| crystal | system | functional | remark | result |
|---|---|---|---|---|
| B2 thallous bromide | Se_Br defect | r²SCAN+rVV10, against HSE06's band edges | - | deepest defect energy level (above the VBM or below the CBM, whichever is closer) 0.79 eV; EA − EV 0.79 eV |
| 4H-SiC crystal grown in hydrogen (10^−1 bar, 1350 °C, anion share 0.6) with Al incorporated at 10^18.8 cm⁻³ | - | VASP (PBEsol with hybrid band edges) | hydrogen from H2 or its compound with the anion, whichever gives it the lower chemical potential | decimal logarithm of the hole number density per cubic centimetre 16.42; acceptor level EA 0.354 eV; log₁₀(compensating charge density/cm⁻³) 15.9; supersaturation (μ − μ_sat) -0.00694 eV |